HSE06 hybrid DFT run on platinum disulphide, two-dimensional crystal, +2% in-plane biaxial strain finished: ionization energy = 6.98 eV
r2SCAN meta-GGA run on TlGaSSe, sheet (remark: doubtful) finished: ionization energy = 5.24 eV
rVV10 run on In3AlGa2Se6, sheet, +1.2% biaxial strain in its plane (remark: doubtful) finished: ionization energy = 6.11 eV
DFT (PBE) run on Pd1 Pt1 S4, two-dimensional crystal finished: ionization energy = 6.29 eV
DFT (PBE) run on dicesium selenide, two-dimensional crystal finished: ionization energy = 2.37 eV
DFT (PBEsol) run on BiGe2SbS5, sheet, +0.75% biaxial strain in its plane (remark: doubtful) finished: ionization energy = 5.59 eV
HSE06@PBE run on Bi2 Se1 Te2, two-dimensional crystal finished: ionization energy = 5.51 eV
DFT (PBE) run on Bi1 Cd1 Sb1 Te4, two-dimensional crystal finished: ionization energy = 4.94 eV
DFT-LDA run on O2 Pb1 Sn1, two-dimensional crystal, uniaxial Δa/a0 = -1.5%, with a the shortest lattice vector (remark: doubtful) finished: ionization energy = 5.73 eV
HSE06@PBE run on Bi2 Ge1 Se1 Te3, two-dimensional crystal (remark: doubtful: the step to a band edge, which was taken from another method's bands, may not hold here) finished: ionization energy = 4.60 eV
DFT (PBE) run on ZrAsBr, sheet, +2% biaxial strain in its plane (remark: doubtful) finished: ionization energy = 6.34 eV
optB86b-vdW run on In3 S1 Se2, two-dimensional crystal, +0.5% in-plane biaxial strain (remark: doubtful) finished: ionization energy = 6.22 eV
HSE06@PBE run on ordered In₀.₅Ga₀.₅S, two-dimensional crystal (remark: doubtful) finished: ionization energy = 6.71 eV
DFT-LDA run on Ge1 Sb2 Se1 Te3, two-dimensional crystal (remark: doubtful) finished: ionization energy = 5.84 eV
DFT (PBE) run on MoS2, sheet, +0.5% uniaxial strain in its plane, at right angles to a shortest lattice vector finished: ionization energy = 5.91 eV
DFT-LDA run on ordered Sn₀.₅Ge₀.₅S, two-dimensional crystal (remark: doubtful) finished: ionization energy = 4.58 eV
DFT-LDA run on BiSbSe3, sheet finished: ionization energy = 5.81 eV
DFT (PBE) run on SnCdO2, sheet (remark: doubtful) finished: ionization energy = 3.69 eV
DFT (PBE) run on Cl1 Ge4 H4 N1, two-dimensional crystal (remark: doubtful) finished: ionization energy = 4.42 eV
PBEsol+D3(BJ) run on Al2SeS, sheet finished: ionization energy = 5.94 eV
DFT (PBE) run on tungsten(IV) sulfide, two-dimensional crystal finished: ionization energy = 5.69 eV
HSE06 hybrid DFT run on S1 Se1 W1, two-dimensional crystal, -1% in-plane biaxial strain (remark: doubtful: the step to a band edge, which was taken from another method's bands, may not hold here) finished: ionization energy = 6.17 eV
HSE06@PBE run on molybdenum(IV) selenide, two-dimensional crystal finished: ionization energy = 5.39 eV
DFT (PBEsol) run on Hf1 S1 Se1, two-dimensional crystal, -0.5% in-plane biaxial strain finished: ionization energy = 5.62 eV